Cr2P5O16 [P2/c] / DFT-r2SCAN / Wulff shape elongation: 1.04 / Wulff shape flatness: 1.2 / dominant facet family's share of the equilibrium crystal shape (ECS) area: 32 % / mean specific surface energy of the Wulff polyhedron: 0.849 J/m^2 / E_form (5 nm NP): -2.217 eV/atom
lanthanum zirconium nitride LaZrN2 [R-3m], (10-14) facet / the study of a molecule's splitting in DFT (r2SCAN, on a path from the gas that only a learned potential relaxed) (remark: on (10−14)) / r2SCAN activation energy for H2O dissociation from the gas phase: 0.00 eV